Simulation summary

formula & symmetry & system & functional & result \\
\hline
Fe8Al & R-3, #148 & - & r²SCAN & net magnetic moment 2.2 μB/atom \\
SnNbO4 & Cm & interstitial H & r²SCAN, against HSE06's band edges & defect's donor level, below the conduction-band bottom 0.36 eV; defect's deepest level, from the nearer band edge 0.36 eV; defect's acceptor level, above the valence-band top 1.62 eV; formation energy of interstitial H⁺ at the valence-band top -0.24 eV \\
Th2ZnGa3 & Fmmm, #69 & - & PBEsol & formation energy -0.6 eV/atom \\
AgZn2GaSe4 & I-42m, #121 & - & r²SCAN+rVV10 & energy of the cheapest swap of two unlike atoms 0.33 eV \\